Calculated properties

At the HSE06 level, B_Si+H near the a-SiO$_2$/a-InGaZnO$_4$ interface (model 2) (3.0 angstroms inside the SiO$_2$ (amorphous) from interface 1) (remark: one site in one model; not checked against measurements) shows an E$_b$ (positive if bound) vs. interstitial H 5.0 Å into amorphous SiO$_2$, E$_F$ at the valence band maximum of amorphous InGaZnO$_4$ of 0.37 eV.